Mn₃V₃O₈ (space group C2/m) / r²SCAN / net magnetic moment μ 0.29 μ_B/atom
Ti₂CuHg (space group P4mm) / r²SCAN (remark: the magnetic order is undecided) / net magnetic moment μ 0.09 μ_B/atom
LiScU₂O₄Cl₈ (space group P1̄) / r2SCAN+rVV10 / net magnetic moment μ 0.00 μ_B/atom
KThPt₄ (space group R32) / r²SCAN / net magnetic moment μ 0.00 μ_B/atom
Zn₂InGaSb₂Te₂ (space group P1) / r2SCAN+rVV10 / net magnetic moment μ 0.00 μ_B/atom
alpha-Dy₂S₃ / r²SCAN (remark: 4f moments left out) / net magnetic moment μ 0.00 μ_B/atom
Lu₃HfV₄O₁₂ (space group P2₁/m) / r²SCAN / net magnetic moment μ 0.45 μ_B/atom
Nd₆Mg₂₀In₃ (space group R3̄m) / r²SCAN (remark: 4f moments left out) / net magnetic moment μ 0.00 μ_B/atom
LuSc₄RhPd₃Cu (space group P4/nmm) / r²SCAN / net magnetic moment μ 0.00 μ_B/atom
Nb₅CoGa₂ (space group I4/mcm) / r²SCAN / net magnetic moment μ 0.00 μ_B/atom
La6Sc4Ga3Al2BO24 (space group I-4) / HSEsol / net magnetic moment μ 0.00 μ_B/atom
ordered Ba₀.₁Ca₀.₉Ir₂ (space group R3̄m) / r²SCAN (remark: the magnetic order is undecided) / net magnetic moment μ 0.04 μ_B/atom
SrMgHf₂S₆ (space group C2/m) / r²SCAN / net magnetic moment μ 0.00 μ_B/atom
PbBiAlTiO₆ (space group R3m) / r²SCAN / net magnetic moment μ 0.00 μ_B/atom
Li₅Ta₂₄Se₄₉ (space group P3m1) / r2SCAN+rVV10 / net magnetic moment μ 0.00 μ_B/atom
Bi2SF4 (space group R-3m) / r2SCAN+rVV10 / net magnetic moment μ 0.00 μ_B/atom
Ca₁₀Ti₉H₄O₂₆ (space group Pm) / r²SCAN / net magnetic moment μ 0.00 μ_B/atom
Hf₂Pt₂SnGe (space group Pmn2₁) / r2SCAN+rVV10 / net magnetic moment μ 0.00 μ_B/atom
Mg₃In₂₈CrN₃₂ (space group P1) / r²SCAN / net magnetic moment μ 0.00 μ_B/atom
CsCuU₂V₂O₁₂ (space group Pc) / r²SCAN / net magnetic moment μ 0.00 μ_B/atom
Cs₂SiAs₂ (space group P4₂/mcm) / r2SCAN+rVV10 / net magnetic moment μ 0.00 μ_B/atom
YPa₃N₄ (space group P4/nmm) / r²SCAN / net magnetic moment μ 0.00 μ_B/atom
KYPt₄ (space group P3̄m1) / r²SCAN / net magnetic moment μ 0.00 μ_B/atom
Ca₂Hg₃CdO₆ (space group P3̄m1) / r²SCAN / net magnetic moment μ 0.00 μ_B/atom